{"compound": "oxidation of the Ge–H bond in the Ge cluster model GeH(GeH3)2-H by Br2 in aqueous solution", "system": "3 further explicit waters, etchant at 1 mol/L", "method": "ωB97M-V/SMD//B3LYP-D4", "remark": "this method missed its lab check", "free energy of the pre-reaction complex with respect to the isolated reactants at 25 °C [kJ mol⁻¹]": 53.9, "Gibbs free energy of the product complex relative to the separated reactants at 25 °C [kJ mol⁻¹]": -200.7}
{"compound": "few-layer WS2 (N = 4) with AbA BaB AbA BaB stacking order", "system": "stacking listed bottom to top, anions in uppercase", "method": "rev-vdW-DF2", "remark": "not checked against measurements", "calculated VBM–CBM gap [eV]": 1.10}
{"compound": "disilicon dinitride oxide", "space_group": "Cmc21", "system": "H_{i}, charge state -1, C1 symmetry", "method": "RPBE at r2SCAN's lattice", "length of the defect's H-Si bond [angstrom]": 1.523}
{"compound": "monoclinic (P21/c) ZrO2 with Al on 6.25% of the cation sites and compensating vacancies on 1.56% of the O sites", "system": "clamped to the polar phase's (001) plane at +2% biaxial strain, in its own lowest orientation, one quasi-random Zr30Al2O63 cell", "method": "HSE06 on r2SCAN+rVV10 geometries", "remark": "not checked against measurements; the polar phase is strongly distorted", "energy relative to the polar orthorhombic Pca2_1 film [meV per formula unit]": -88.8}